Computed values

Within r²SCAN+rVV10, SiH2Cl2 on clean Si(100)-p(2×2) with buckled dimers (coverage 0.85 × 10¹⁴ cm⁻², molecular state) (remark: at best metastable, as a reacted form is lower in r2SCAN+rVV10) is found to have a surface deformation energy of 0.05 eV, an adsorbate distortion energy of 0.04 eV, an adsorbate-surface interaction energy E_int at the adsorbed geometry of -0.56 eV, a nonlocal dispersion contribution to the adsorption energy of -0.25 eV, an adsorption ΔZPE of 0.01 eV and a largest harmonic wavenumber of the adsorbed species of 2307 cm-1. InMe3 adsorbed on bare α-quartz SiO2(0001), closed by siloxane bridges (coverage 0.70 × 10¹⁴ cm⁻², molecular state) was studied in r²SCAN+rVV10, where its surface deformation energy equals 0.02 eV, its adsorbate distortion energy equals 0.02 eV, its adsorbate-surface interaction energy E_int at the adsorbed geometry equals -0.59 eV and its nonlocal dispersion contribution to the adsorption energy equals -0.32 eV. O3 adsorption on clean P4_2/mnm TiO2(110) (coverage 0.87 × 10¹⁴ cm⁻², molecular state) was studied in r²SCAN+rVV10 (remark: the gap nearly closes, so it's sensitive to the cell and method), where its surface deformation energy equals 0.17 eV, its adsorbate distortion energy equals 0.04 eV, its adsorbate-surface interaction energy E_int at the adsorbed geometry equals -1.11 eV, its nonlocal dispersion contribution to the adsorption energy equals -0.25 eV, its adsorption ΔZPE equals 0.05 eV and its largest harmonic wavenumber of the adsorbed species equals 1118 cm-1. CF3COOH/O-terminated TiN(111), O filling the next N layer, one in three O bearing H (coverage 1.08 × 10¹⁴ cm⁻², molecular state) was studied in r²SCAN+rVV10 (remark: an idealized termination), where its surface deformation energy equals 0.10 eV, its adsorbate distortion energy equals 0.26 eV, its adsorbate-surface interaction energy E_int at the adsorbed geometry equals -1.44 eV and its nonlocal dispersion contribution to the adsorption energy equals -0.33 eV. Cu(111) with adsorbed ZnCl2 and no other surface species or termination layer (coverage 1.14 × 10¹⁴ cm⁻², molecular state) was studied in r²SCAN+rVV10 (remark: at best metastable, as a reacted form is lower in r2SCAN+rVV10), where its surface deformation energy equals 0.19 eV, its adsorbate distortion energy equals 1.44 eV, its adsorbate-surface interaction energy E_int at the adsorbed geometry equals -3.28 eV, its nonlocal dispersion contribution to the adsorption energy equals -0.42 eV, its adsorption ΔZPE equals 0.00 eV and its largest harmonic wavenumber of the adsorbed species equals 280 cm-1. 4-methylamino-3-penten-2-one adsorbed on hydroxylated α-Al2O3(0001), with 15.3 bridging OH per nm² (coverage 0.73 per nm², intact) was studied in r²SCAN+rVV10, where its surface deformation energy equals 0.06 eV, its adsorbate distortion energy equals 0.04 eV, its adsorbate-surface interaction energy E_int at the adsorbed geometry equals -1.09 eV and its nonlocal dispersion contribution to the adsorption energy equals -0.48 eV. AlMe3 adsorbed on bare Ru(0001) (coverage 0.99 per nm², intact) was studied in r²SCAN+rVV10 (remark: at best metastable, as a reacted form is lower in r2SCAN+rVV10), where its surface deformation energy equals 0.29 eV, its adsorbate distortion energy equals 1.12 eV, its adsorbate-surface interaction energy E_int at the adsorbed geometry equals -3.70 eV and its nonlocal dispersion contribution to the adsorption energy equals -0.64 eV. Within r²SCAN+rVV10, AlCl3/(2×2)-O/Ir(111) with a quarter monolayer of fcc-site O (coverage 0.98 × 10¹⁴ cm⁻², molecular state) is found to have a surface deformation energy of 0.29 eV, an adsorbate distortion energy of 0.78 eV, an adsorbate-surface interaction energy E_int at the adsorbed geometry of -3.40 eV, a nonlocal dispersion contribution to the adsorption energy of -0.50 eV, an adsorption ΔZPE of 0.03 eV and a largest harmonic wavenumber of the adsorbed species of 675 cm-1. Within r²SCAN+rVV10, SiCl4 adsorbed at the bare (110) facet of GaSb (coverage 0.63 × 10¹⁴ cm⁻², molecular state) is found to have a surface deformation energy of 0.01 eV, an adsorbate distortion energy of 0.01 eV, an adsorbate-surface interaction energy E_int at the adsorbed geometry of -0.45 eV, a nonlocal dispersion contribution to the adsorption energy of -0.31 eV, an adsorption ΔZPE of 0.01 eV and a largest harmonic wavenumber of the adsorbed species of 617 cm-1. Within r²SCAN+rVV10, O2 on clean β-Si3N4(0001) (coverage 0.67 × 10¹⁴ cm⁻², molecular state) (remark: the surface is metastable, as it has a lower form; at best metastable, as a reacted form is lower in r2SCAN+rVV10) is found to have a surface deformation energy of 1.35 eV, an adsorbate distortion energy of 1.75 eV, an adsorbate-surface interaction energy E_int at the adsorbed geometry of -4.36 eV, a nonlocal dispersion contribution to the adsorption energy of -0.15 eV, an adsorption ΔZPE of 0.07 eV and a largest harmonic wavenumber of the adsorbed species of 1010 cm-1. Al(NMe2)3 adsorbed on hydroxylated monoclinic HfO2(-111), with 2.3 terminal OH and 2.3 bridging OH per nm² (coverage 0.76 per nm², intact) was studied in r²SCAN+rVV10, where its surface deformation energy equals 1.49 eV, its adsorbate distortion energy equals 2.48 eV, its adsorbate-surface interaction energy E_int at the adsorbed geometry equals -7.53 eV and its nonlocal dispersion contribution to the adsorption energy equals -0.85 eV. SO2 adsorbed on bare CoSi2(111), ending in a Si-Co-Si trilayer (coverage 0.91 per nm², intact) was studied in r²SCAN+rVV10, where its surface deformation energy equals 0.20 eV, its adsorbate distortion energy equals 1.70 eV, its adsorbate-surface interaction energy E_int at the adsorbed geometry equals -4.48 eV, its nonlocal dispersion contribution to the adsorption energy equals -0.28 eV, its adsorption ΔZPE equals 0.03 eV and its largest harmonic wavenumber of the adsorbed species equals 744 cm-1. SiH2(NHtBu)2 adsorbed on hydroxylated monoclinic ZrO2(-111), with 4.5 bridging OH per nm² (coverage 0.75 × 10¹⁴ cm⁻², molecular state) was studied in r²SCAN+rVV10 (remark: a bond of the surface opens), where its surface deformation energy equals 1.04 eV, its adsorbate distortion energy equals 1.94 eV, its adsorbate-surface interaction energy E_int at the adsorbed geometry equals -4.83 eV and its nonlocal dispersion contribution to the adsorption energy equals -0.85 eV. Within r²SCAN+rVV10, CO2 adsorbed on bare NiAl(110) (coverage 1.08 per nm², intact) (remark: at best metastable, as a reacted form is lower in r2SCAN+rVV10) is found to have a surface deformation energy of 0.38 eV, an adsorbate distortion energy of 3.73 eV, an adsorbate-surface interaction energy E_int at the adsorbed geometry of -4.93 eV, a nonlocal dispersion contribution to the adsorption energy of -0.22 eV, an adsorption ΔZPE of -0.01 eV and a largest harmonic wavenumber of the adsorbed species of 1330 cm-1. Me2AlCl on bare In0.5Ga0.5As(110) (coverage 0.69 × 10¹⁴ cm⁻², molecular state) was studied in r²SCAN+rVV10 (remark: the alloy is an ordered stand-in), where its surface deformation energy equals 0.28 eV, its adsorbate distortion energy equals 0.71 eV, its adsorbate-surface interaction energy E_int at the adsorbed geometry equals -2.67 eV and its nonlocal dispersion contribution to the adsorption energy equals -0.35 eV. MoO2Cl2 on clean Ge(100)-p(2×2) with buckled dimers (coverage 0.78 × 10¹⁴ cm⁻², molecular state) was studied in r²SCAN+rVV10, where its surface deformation energy equals 0.66 eV, its adsorbate distortion energy equals 1.56 eV, its adsorbate-surface interaction energy E_int at the adsorbed geometry equals -3.75 eV, its nonlocal dispersion contribution to the adsorption energy equals -0.34 eV, its adsorption ΔZPE equals 0.01 eV and its largest harmonic wavenumber of the adsorbed species equals 1024 cm-1.